HSE06 on r2SCAN geometries predicts that a Ga atom (bonded to 5 O; to 4 O without the defect; 3.79 Å from the defect) at an O vacancy (charge +2; the missing O was bonded to 1 Ga and 2 Zn; nearest metals Zn at 2.0 Å, Zn at 2.0 Å, Ga at 2.6 Å, Ga at 2.9 Å and In at 3.7 Å) in non-crystalline InGaZnO₄ (remark: such values missed their lab check; a learned potential made the glass; includes a lasting rearrangement of the glass; the sign means little, as η is near 1) has a NQCC C_Q for Ga-71 of 22.9 MHz.
r2SCAN with semicore states predicts that a Ga atom (bonded to 4 O at 1.85 to 1.89 Å) (the higher in coupling of 2 such) in amorphous Ga2O3 (defect-free, quenched sample 1) (remark: such values missed their lab check; a learned potential made the glass; the sign means little, as η is near 1) has a NQCC C_Q for Ga-71 of 11.4 MHz.
r2SCAN predicts that a Ga atom (bonded to 5 O at 1.90 to 2.07 Å) in amorphous In-Ga-Zn-O (In:Ga:Zn = 1:3:2) (defect-free, quenched sample 1) (remark: such values missed their lab check; a learned potential made the glass) has a NQCC C_Q for Ga-71 of 19.5 MHz and a quadrupolar asymmetry parameter ηQ of 0.71.